DFT results

We ran transition-state theory on rev-vdW-DF2//r2SCAN+rVV10 on the reaction Ta(NtBu)(NMe2)3 → Ta(NtBu)(NMe2)2* + NMe2* (Ta(NtBu)(NMe2)3 = (tert-butylimido)tris(dimethylamido)tantalum) at a full inhibitor layer of (dimethylamino)trimethylsilane (bound by SiMe3(NMe2) → SiC5H14N* + ½ H2; 1.9 per nm²), less one molecule per cell, on clean ruthenium (0001) surface (at a gas pressure of 10 Pa, in a 1.57 nm² simulation cell) (remark: not checked against measurements; an unconfirmed saddle; the product can fall back, so it assumes a further step that takes 1 s; with estimated vibrations) and found that its log10 of the net rate per site in s⁻¹, ignoring competing reactions (150 °C) is -1.4, its log10 of the net rate per site in s⁻¹, ignoring competing reactions (250 °C) is -2.8 and its log10 of the net rate per site in s⁻¹, ignoring competing reactions (350 °C) is -5.4.

We ran r2SCAN+rVV10 on H-terminated Si(100)-(2×1), one H per dimer atom, with 2.5 HF per nm² adsorbed (1.18 nm^2 surface supercell) (remark: a rebuilt layer, which a real surface needn't reach) and found that its mean Bader charge (added H bonded to 1 Si) is -0.67 e and its mean H-Si bond length (added H bonded to 1 Si) is 1.491 Å.

We ran B2GP-PLYP-D3(BJ)//ωB97X-D3(BJ) on the gas-phase dissociative electron attachment e⁻ + P(OH)3 → P(OH)2⁻ (as loosely held pieces) + OH (remark: not checked against measurements; a ground state's spin is unsure) and found that its thermochemical threshold energy at 0 K is 3.77 eV.

When Ru_{In} in monoclinic Al7InN8 [Cm] (ordered alloy) is calculated with HSE06, the distance from the Ru atom to its nearest neighbour, N (charge +2) is 1.87 Å, the displacement of the Ru atom from the lattice site (charge +2) is 0.09 Å, the distance from the Ru atom to its nearest neighbour, N (charge +1) is 1.92 Å, the displacement of the Ru atom from the lattice site (charge +1) is 0.10 Å, the distance from the Ru atom to its nearest neighbour, N (charge 0) is 1.99 Å and the displacement of the Ru atom from the lattice site (charge 0) is 0.16 Å.

We ran r2SCAN on an O atom (bonded to 3 In; 3.05 Å from the defect) at an O vacancy (charge 0; the missing O was bonded to 4 In; nearest metals In at 1.6 Å, In at 2.1 Å, In at 2.1 Å and In at 2.7 Å) in non-crystalline In2O3 (remark: not checked against measurements; a learned potential made the glass; it may ionize in a larger cell; with the core hole its sign may differ) and found that its initial-state O 1s binding-energy shift (relative to its element's mean in the defect-free film) is -0.28 eV and its initial-state O 1s binding-energy shift (relative to the same atom without the defect) is -0.22 eV.

When the gas-phase electron-impact dissociative ionization SiCl3(NH2) + e⁻ → Cl⁺ + SiCl2(NH2) + 2e⁻ is calculated with r2SCAN-D4//ωB97X-D3(BJ) (remark: not checked against measurements), the thermochemical threshold energy at 0 K is 17.64 eV.

We ran HSE06 on r2SCAN+rVV10 geometries on the tetragonal (P42/nmc) phase of Hf0.5Zr0.5O2 doped with Mg on 9.38% of cation sites, with 4.69% of the O sites vacant for charge compensation (cell and ions relaxed to zero stress, single Zr15Hf14Mg3O61 SQS cell) (remark: the same calculation in r2SCAN+rVV10 missed its lab check) and found that its energy relative to the polar Pca21 phase is -11.0 meV per formula unit.

We ran PBEsol on charge-compensated Al/Ce co-doped polar orthorhombic Hf0.5Zr0.5O2 (Pca2_1) with Al on 12.5% and Ce on 6.25% of cation sites and vacancies on 3.12% of O sites (cell and ions relaxed to zero stress, single Hf13Zr13Al4Ce2O62 SQS cell) (remark: not checked against measurements; uncertain, as one strain is very soft) and found that its Hill bulk modulus is 179 GPa and its Hill shear modulus is 77 GPa.

We ran rev-vdW-DF2 on the CHNH2 adsorbate on Ir(111) and found that its net Bader charge on the adsorbate is -0.08 e, its work function change on adsorption (one adsorbate per 1.03 nm²) is -0.93 eV and its highest harmonic wavenumber of the adsorbate is 3377 cm-1.

We ran r2SCAN-D4/SMD//B3LYP-D4 on the aqueous conversion of H3PO4 and Ge(OH)(GeH3)3 into H2O and P(O)(OH)2(OGe(GeH3)3) (1 mol dm⁻³ in pure water, undissociated forms, no explicit solvent) (remark: checked against only a few measurements) and found that its Gibbs energy of reaction at 25 °C is -11.1 kJ/mol.

We ran ωB97M-V/C-PCM//B3LYP-D4 on Ge-N cleavage by aqueous HF2⁻ etchant on surface-oxidized Ge nitride (surface cluster model Ge(OH)3-NH2) (3 additional explicit waters, etchant concentration 1 mol/L, associative mechanism, alternative to the lowest-energy path located) (remark: this method missed its lab check) and found that its Gibbs energy barrier at 25 °C (largest rise from the reactants or any minimum reached first) is 34.9 kJ/mol.

We ran a collision-limit estimate on PBE0-D3(BJ) on the gas-phase reaction [CuI]2 → 2 CuI (remark: not checked against measurements) and found that its log10 of an upper bound on the high-pressure rate constant in s⁻¹ (200 °C) is -8.2, its log10 of an upper bound on the high-pressure rate constant in s⁻¹ (300 °C) is -3.8 and its log10 of an upper bound on the high-pressure rate constant in s⁻¹ (400 °C) is -0.7.

When the etch step (*N)SiF3 + HF(g) + H2O(g) → *NH + H2O(g) + SiF4(g) (HF breaking the last Si-N back bond, with H2O as the proton's relay; once the site has reacted with 2 HF; the site also has a dative bond to *NH2) on a-Si3N4 surface model with 4.3 NH2 sites and 4.3 NH sites per nm² (target Si starting with three Si–F bonds (1.61, 1.61, 1.63 Å) and two Si–N bonds (1.72, 2.15 Å), 1.72 Å bond severed, in-plane cell area 1.16 nm²) is calculated with HSE06-D3(BJ)//r2SCAN+rVV10 with a CCSD(T) cluster correction (remark: r2SCAN+rVV10 missed its lab check on barriers; a higher saddle may lie on the way; its edge-sharing tetrahedra may be unusually reactive; one patch of a glass that a learned potential made; one site of one small amorphous model; the surface is metastable, as it has a lower form), the activation barrier (from the adsorbed state) is 1.52 eV, the transition-state energy (relative to the separated reactants) is 0.55 eV, the reverse barrier (from the adsorbed products) is 2.27 eV and the overall barrier (largest rise from any state to a later one, desorption included) is 1.52 eV.

When F on O's site in amorphous In-Ga-Zn oxide (In:Ga:Zn = 4:2:3) (at an O site originally bonded to Zn at 1.94 Å, In at 2.12 Å, In at 2.24 Å, In at 2.28 Å) is calculated with r2SCAN (remark: a learned potential made the glass; not checked against measurements; one site in one model; in a larger cell the conduction band may take its electrons), the transition level below conduction band (+1/-1) is -0.65 eV.

We ran RPBE on one Ti adatom on TiN(111) fully covered with NH at the bulk-continuation N sites (including reactions with the surface) (remark: the same calculation in r2SCAN+rVV10 missed its lab check; it reacts with the surface, and a lower structure may well be missing; an idealized termination) and found that its binding energy against the free atom (positive if bound) is 4.68 eV.

We ran r2SCAN on a regular Si-Si bond with added O near the interface of Si4O5N2 on Si(001) (1.0 angstroms inside the silicon from interface 1) (remark: one site in one model; shallow levels aren't counted) and found that its stable charge across the gap of Si is 0.00 e.